Crystal; Space group; Theory; Result; observed
Cs2TeS2; Imm2; r²SCAN+rVV10; "ρ 4.34 g/cm³; formation energy with respect to competing phases 28 meV atom⁻¹; cohesion energy 3.06 eV/atom"; -
NaS (disodium disulfide); Pmm2; r2SCAN; "ρ 1.69 g/cm³; cohesion energy 2.90 eV/atom"; NaS (α, Na2O2 type, P-62m): density = 2.01 g/cm³
Tb2Pd2In; P4/mbm; r2SCAN; "ρ 9.74 g/cm³; formation energy with respect to competing phases -17 meV atom⁻¹; total density of states (TDOS) at E_F 0.47 per eV per atom"; -
ordered SnSe0.5S0.5; Pmc2_1; vdW-DF3-opt2; "ρ 5.60 g/cm³; formation energy with respect to competing phases 6 meV atom⁻¹"; -
SnSi2N4; Fd-3m; r2SCAN; "ρ 5.60 g/cm³; cohesion energy 5.17 eV/atom"; -
Mg2AuAl3; R-3m; r2SCAN; "ρ 5.04 g/cm³; formation energy with respect to competing phases 72 meV atom⁻¹; cohesion energy 3.14 eV/atom; total density of states (TDOS) at E_F 0.38 per eV per atom"; -
Rb2OTe; P31m; r2SCAN; "ρ 4.08 g/cm³; formation energy with respect to competing phases -11 meV atom⁻¹; cohesion energy 3.08 eV/atom"; -
Sr2Rh3As; R-3m; PBE; "ρ 8.01 g/cm³; formation energy with respect to competing phases 10 meV atom⁻¹; cohesion energy 4.41 eV/atom; total density of states (TDOS) at E_F 0.53 per eV per atom"; -
La3MgSb2; P-4m2; r2SCAN; "ρ 5.93 g/cm³; cohesion energy 4.06 eV/atom; total density of states (TDOS) at E_F 0.652 per eV per atom"; -
SrZrN2; R-3m; r2SCAN; "ρ 5.89 g/cm³; formation energy with respect to competing phases -85 meV atom⁻¹; cohesion energy 5.83 eV/atom"; -
LiZnBO3; P-1; r²SCAN+rVV10; "ρ 3.80 g/cm³; formation energy with respect to competing phases 7 meV atom⁻¹; cohesion energy 5.31 eV/atom"; -
Na2PdF; R-3m; r2SCAN; "ρ 4.76 g/cm³; formation energy with respect to competing phases 107 meV atom⁻¹; total density of states (TDOS) at E_F 0.14 per eV per atom"; -
NaCa3Cd4; P4/mmm; r2SCAN; "ρ 4.52 g/cm³; formation energy with respect to competing phases 50 meV atom⁻¹; cohesion energy 1.73 eV/atom; total density of states (TDOS) at E_F 0.61 per eV per atom"; -
HfAuGa; P-6m2; r2SCAN; "ρ 13.60 g/cm³; cohesion energy 4.78 eV/atom; total density of states (TDOS) at E_F 0.29 per eV per atom"; -
Ba2GaGe3; P-6m2; r2SCAN; "ρ 5.56 g/cm³; formation energy with respect to competing phases 49 meV atom⁻¹; cohesion energy 3.68 eV/atom; total density of states (TDOS) at E_F 0.40 per eV per atom"; -
Al2VO4(PO4); Amm2; r2SCAN; "ρ 3.57 g/cm³; formation energy with respect to competing phases 62 meV atom⁻¹; cohesion energy 5.96 eV/atom"; -